Simulation summary

HSE06-D3(BJ)//r²SCAN+rVV10 with a ωB97M-V cluster correction run on otherwise H-terminated Si(110), reaction SiH2Cl2(g) → SiHCl2* + H* (dissociative adsorption) at two bonded surface atoms (bare Si and bare Si), 1.25 nm² cell (remark: not checked against measurements) finished: pre-reaction adsorption energy, negative when bound = -0.47 eV, reaction energy relative to the separated reactants = -2.49 eV
PBEsol ΔSCF on r²SCAN+rVV10 geometries run on (101) surface of α-cristobalite SiO2 with a single-silanol density of 4.9 nm⁻², O atom (in C12H29HfO4; bonded to C and Hf; one of 3 alike) of reacted Hf(OiPr)4 (turned into C12H29HfO4 (with H from the slab, on O)), coverage 0.61 per nm² (remark: its lab check passed, but had no case like this; other products may be lower) finished: O 1s core-electron binding energy (CEBE) from the adsorbate-free substrate's vacuum level on a scale anchored to one measured line = 536.14 eV, O 1s binding energy shift relative to the substrate peak = -1.80 eV
transition-state theory on r²SCAN+rVV10 run on Ru(0001) (clean surface), reaction MoCp2H2 → MoH(C5H5)2* + H* (MoCp2H2 = bis(cyclopentadienyl)dihydridomolybdenum), 1.01 nm² cell, gas at 10 Pa (remark: this method missed its lab check on sticking probabilities; a higher saddle may lie on the way; a lower path may exist; a structure isn't fully relaxed; assumes that the H is carried off; crowded by its periodic images; the adsorbed molecule has a nearly broken bond; with estimated vibrations) finished: log10 of the net rate per site in s⁻¹ at 150 °C, for this reaction in the absence of competing ones = -7.1, log10 of the net rate per site in s⁻¹ at 250 °C, for this reaction in the absence of competing ones = -3.2, log10 of the net rate per site in s⁻¹ at 350 °C, for this reaction in the absence of competing ones = -0.6, log10 of the net rate per site in s⁻¹ at 450 °C, for this reaction in the absence of competing ones = 1.3
LAK on r²SCAN geometries run on amorphous In-Ga oxide (In:Ga = 3:1), O atom (bonded to 3 In at 2.07 to 2.12 Å), defect-free, quenched sample 3 (remark: such values missed their lab check; a learned potential made the glass) finished: C_Q(¹⁷O) = 3.68 MHz
B2GP-PLYP-D3(BJ)//ωB97X-D3(BJ) run on the gas-phase dissociative ionization e⁻ + SiMe3(vinyl) → SiMe2(vinyl) + CH3⁺ + 2 e⁻ (remark: not checked against measurements) finished: thermodynamic threshold energy at 0 K = 13.56 eV
optB86b-vdW run on a parallel bilayer of H-WTe2 on H-MoTe2 sliding from AbA BcB to AbA CaC stacking, sites lettered from the bottom, anions in capitals, strained to a common lattice (remark: not checked against measurements) finished: unit cell length a = 3.523 Å, change in the electrostatic potential step (top vacuum minus bottom vacuum) = 110.9 mV, switchable 2D sheet polarization (half the size of the change in dipole per area normal to the plane) = 0.491 pC/m
rev-vdW-DF2 run on Rh(C2H4)2Cp adsorbed on Rh(111) precovered with 10.2 O per nm², 1.57 nm² cell finished: length of the longest Rh-C bond within the adsorbed species = 2.30 Å, maximum C–C bond distance in the adsorbate = 1.44 Å
B2GP-PLYP-D3(BJ)//ωB97X-D3(BJ) run on capture of a free electron by vapor-phase Zn(NCO)2 with dissociation to Zn(NCO)⁻ + NCO (remark: not checked against measurements) finished: thermodynamic threshold energy at 0 K = 2.28 eV
PBE0-D3(BJ)//ωB97X-D3(BJ) run on gas-phase dissociative ionization e⁻ + SiH2(OEt) → SiH2⁺ + OEt + 2 e⁻ (remark: not checked against measurements; a structure keeps a stray imaginary mode) finished: thermodynamic threshold energy at 0 K = 12.64 eV
HSE06 run on single H trapped at an O vacancy in amorphous In–Ga–O with an In:Ga cation ratio of 1:5, mean over 12 sites with 3 Ga around the site (remark: a learned potential made the glass; not checked against measurements; leaves out levels buried in the valence band; some of its traps are shallow in r2SCAN, and may ionise in a larger cell) finished: occupied defect-state KS energy minus CBM energy, charge -1 = -1.54 eV
PBE0-D3(BJ) run on gas-phase reaction ScCl2(hmds) → ScCl2 + hmds, hmds: bis(trimethylsilyl)amido (remark: not checked against measurements) finished: BDE at 298 K = 482.8 kJ mol⁻¹, reaction entropy ΔSr (298 K, 1 bar) = 212 J/(mol K)
DD-PBE0 on r²SCAN geometries run on added Ru atom in a-HfO2, Fermi level at mid-gap (remark: not checked against measurements; a learned potential made the glass) finished: charge state with the lowest formation energy = 2 e
r²SCAN+rVV10//rev-vdW-DF2 run on the reaction AlH2F* → AlHF* + H* on Al/Ir-terminated IrAl(110) (remark: the same calculation in rev-vdW-DF2 missed its lab check) finished: TS energy vs. gas-phase reactant = -4.02 eV
optB88-vdW//rev-vdW-DF2 run on HCHO on Mo(110) (remark: the same calculation in rev-vdW-DF2 missed its lab check on binding energies) finished: adsorption free energy in the harmonic approximation at 200 °C and 10 Pa = -1.06 eV, adsorption free energy in the harmonic approximation at 300 °C and 10 Pa = -0.80 eV, adsorption free energy in the harmonic approximation at 400 °C and 10 Pa = -0.54 eV
r²SCAN on PBEsol geometries run on cubic W (Im-3m, cubic), Ag on W's site at the 1/2⟨111⟩ screw dislocation, Burgers vector 1/2⟨111⟩, line along ⟨111⟩, one defect per 8.2 Å of line (remark: this method missed its lab check) finished: defect–dislocation interaction energy, with attraction counted as positive = 1.07 eV
HSE06-D3//r²SCAN+rVV10 run on SiH4 adsorbed on bare wurtzite ZnO(10-10), coverage 0.75 per nm², reacted: split into SiH3 (on O) and H (on Zn), 1 Si-H bond opened (remark: not checked against measurements; other products may be lower) finished: reactive adsorption energy relative to the gas-phase molecule (negative = exothermic) = -1.67 eV
HSE06 on r²SCAN geometries run on low-density amorphous InGaZnO4 (5.24 g/cm³), In atom (bonded to 5 O; 2.72 Å from the defect) at interstitial H (charge +1; as a hydroxyl; nearest metals In at 2.6 Å, In at 2.7 Å, Ga at 3.0 Å, Ga at 3.1 Å and Zn at 3.1 Å) (remark: such values missed their lab check, which had only other elements; a learned potential made the glass) finished: C_Q (e²qQ/h) of ¹¹⁵In = -302 MHz
r²SCAN+rVV10 run on initially bare Ag(111), after adsorbing 6.9 I per nm², 0.86 nm² cell (remark: a rebuilt layer, which a real surface needn't reach; from a provisional projection) finished: mean I-Ag ICOHP for added I bonded to 5 Ag = -0.59 eV, ICOBI-derived mean bond order of I–Ag bonds formed by added I having 5 Ag in the first coordination shell = 0.11
r²SCAN+rVV10//rev-vdW-DF2 run on Al(C2H5)2Cl on Al/Sc-terminated Al3Sc(111) (remark: the same calculation in rev-vdW-DF2 missed its lab check) finished: E_ads (negative if bound) = -1.74 eV, formation energy w.r.t. Al(s) + CH4(g) + HCl(g) + H2(g) = 0.27 eV
HSE06 on r²SCAN geometries run on non-crystalline In–Ga–Zn oxide with [In]:[Ga]:[Zn] = 1:3:6, Zn atom (neighbours O at 1.84, 1.90 and 1.98 Å; nearest metal Ga at 2.68 Å; 2.21 Å from the defect) at an O vacancy (charge +1; the missing O was bonded to 2 Ga and 2 Zn; nearest metals Ga at 1.8 Å, Zn at 2.2 Å, Zn at 2.4 Å, Ga at 3.0 Å and Zn at 3.1 Å) (remark: a learned potential made the glass; it may ionize in a larger cell; this form is never the stable one in HSE06) finished: s-projected atomic spin population (PAW sphere) = 0.006 electrons, atomic p spin population (PAW sphere) = 0.016 electrons, atomic d spin population ρd within the PAW radius = 0.012 electrons
r2SCAN run on cubic LuRu (Pm-3m, cubic) (remark: not checked against measurements) finished: fraction of the Fermi surface area on open sheets = 58 %, relative Fermi surface area of closed hole-like pockets = 42 %
r²SCAN with HSE06 band edges run on InAl7N8 (Cm), Ca on Al's site, an ordered alloy, on the 2a site with 4 N neighbours at a mean 1.91 Å, with chemical potentials relative to the elements of -2.43 eV for Ca and -3.06 eV for Al (remark: not converged with the cell's size; not checked against measurements) finished: ΔEf(q = -1) with the Fermi energy at the VBM = 4.43 eV, formation energy with the Fermi level at midgap = 2.16 eV
r²SCAN-D4//ωB97X-D3(BJ) run on gas-phase dissociative electron attachment e⁻ + AlPhCl → AlCl + Ph⁻ (remark: not checked against measurements) finished: thermodynamic threshold energy at 0 K = 1.14 eV
LAK on r²SCAN geometries run on amorphous Ga-Zn oxide (Ga:Zn = 1:5), Ga atom (bonded to 4 O at 1.82 to 1.91 Å), defect-free, quenched sample 1 (remark: such values missed their lab check; a learned potential made the glass) finished: ⁷¹Ga quadrupole coupling constant (C_Q) = 17.7 MHz
scalar-relativistic CCSD(T) run on isolated Zn⁰–Re⁰ atom pair, lowest electronic state found, relative to the separate atoms (remark: not checked against measurements) finished: interaction energy at a separation of 0.9 Å = 267.7 eV
HSE06 run on substitutional Zn on the Sn site in a freestanding puckered SnS monolayer finished: stable charge state at midgap Fermi level = 0.00 e, highest accessible stable charge state q = 2 e, minimum stable charge state = 0.00 e
RPBE-D3//r²SCAN+rVV10 run on SiH3(NiPr2) adsorbed on hydroxylated monoclinic HfO2(-111), with 2.3 terminal OH, 2.3 bridging OH and 2.3 H2O per nm², coverage 0.76 per nm², intact (remark: not checked against measurements) finished: adsorption energy E_ads (negative = exothermic) = -0.70 eV
HSE06 on r²SCAN geometries run on non-crystalline In–Ga–Zn oxide with [In]:[Ga]:[Zn] = 10:1:1, O atom (bonded to 3 In at 2.06 to 2.10 Å), defect-free, quenched sample 1 (remark: such values missed their lab check; a learned potential made the glass) finished: C_Q(¹⁷O) = 5.96 MHz
r²SCAN-D4//ωB97X-D3(BJ) run on electron-impact ion-pair formation from gas-phase CoI3 giving CoI2⁺ and I⁻ (remark: not checked against measurements; a ground state's spin is unsure) finished: thermodynamic threshold energy at 0 K = 7.41 eV
rev-vdW-DF2 run on XeF2 adsorbed at the bare (100) facet of TiN, coverage 0.86 per nm², reacted: split into Xe (on Ti) and 2 × F (on Ti), 2 Xe-F bonds opened (remark: the same calculation in r2SCAN+rVV10 missed its lab check) finished: reactive adsorption energy relative to the gas-phase molecule (negative = exothermic) = -7.34 eV
rev-vdW-DF2 run on MoF2 adsorbed on the Si-terminated (10-11) surface of hexagonal MoSi2 finished: nearest surface Si distance from adsorbate Mo = 2.49 Å, shortest bond between an Mo atom of the adsorbate and an Mo atom of the surface = 2.56 Å, nearest surface Si distance from adsorbate F = 1.71 Å, length of the longest Mo-F bond within the adsorbed species = 2.37 Å
PBE0-D3(BJ) run on gas-phase reaction NHNH → NHN + H (remark: not checked against measurements) finished: 298 K enthalpy of reaction = 249.9 kJ mol⁻¹, reaction entropy ΔS at T = 298 K and p = 1 bar = 121 J/(mol K)